Simulation summary

r2SCAN run on tetragonal As3AuPd4Sr2 (space group P-4m2, #115) finished: minimum Pd–As interatomic distance = 2.43 Å, minimum Pd–Au interatomic distance = 2.63 Å, minimum Sr–Au interatomic distance = 3.36 Å
r2SCAN+rVV10 run on orthorhombic F3H4NOTi (space group Pma2, #28) finished: minimum N–H interatomic distance = 1.02 Å, minimum H–O interatomic distance = 1.80 Å, minimum Ti–O interatomic distance = 1.87 Å, minimum Ti–F interatomic distance = 1.88 Å
r2SCAN run on tetragonal AuLa5Pd2 (space group I4/mcm, #140) finished: shortest Pd–Pd bond length = 2.96 Å, minimum La–Pd interatomic distance = 3.09 Å, minimum La–Au interatomic distance = 3.36 Å
r2SCAN run on hexagonal Ga3Te3Y10 (space group P-62m, #189) finished: minimum Y–Ga interatomic distance = 3.00 Å, minimum Y–Te interatomic distance = 3.01 Å, shortest Y–Y bond length = 3.10 Å